Formula & Space group & Method & Result \\
\hline
hexagonal Zn2GaO2N & P63mc, no. 186 & HSE06 & formation enthalpy -1.2 eV atom⁻¹ \\
rhombohedral Tm2GeI2 & R-3m, no. 166 & r2SCAN+rVV10 & volume per atom 31 Å^3/atom \\
tetragonal Cs5P2I & I4/mcm, no. 140 & r2SCAN+rVV10 & modulus of rigidity (G) 6 GPa; modulus of elasticity 14 GPa \\
hexagonal ZrTaB4 & P6/mmm, no. 191 & r2SCAN & theoretical density 9.05 g cm⁻³; formation energy ΔEcp relative to the most competing phases 13 meV/atom; energy of cohesion 7.29 eV atom⁻¹; density of states at the Fermi level 0.21 per eV per atom \\
orthorhombic CdGaSnSb3(015) & Imm2, no. 44 & r2SCAN+rVV10 & γ_surf 0.6 J m⁻² \\
Y3Cu9Al2 & Immm & r2SCAN+rVV10 & theoretical density 6.72 g cm⁻³; formation energy ΔEcp relative to the most competing phases 43 meV/atom; energy of cohesion 4.40 eV atom⁻¹; density of states at the Fermi level 0.47 per eV per atom \\
In(SH)S & Pmn21 & r2SCAN+rVV10 & calculated band gap 1.5 eV \\
orthorhombic ScTi4N5 & Immm, no. 71 & r2SCAN & surface energy γ of the lowest-energy face in its most stable termination 1.45 J m⁻²; work function ϕ of the energetically favoured termination of the easiest-to-form crystal face 2.61 eV \\
Y4IrSi3 & Pmm2 & r2SCAN & K0 95 GPa \\
monoclinic Ag4CdSi2S7 & Cc, no. 9 & an optimally tuned hybrid with spin-orbit coupling & calculated band gap 2.9 eV \\
orthorhombic ZrCoNi(103) & Imma, no. 74 & r2SCAN & E_vac − EF 4.1 eV \\
columbite calcium metaniobate & - & an optimally tuned hybrid (PBE-based, with a spin-orbit correction) & min. direct gap minus Eg (optimally tuned hybrid DFT) 0.07 eV \\